DFT results

PET-OMAD-S (machine-learned potential) gives neutral Ga on the N site in GaNSc3 (No. 221) (35-atom supercell, referenced to the pure elements) a defect formation enthalpy ΔHf of 7.90 eV.